Calculated properties

When Mg3RhZn8 (R3m) is calculated with GGA-PBEsol (remark: doubtful), the D(E) averaged from about 0.4 eV below to about 0.4 eV above EF is 0.227 states/eV per atom.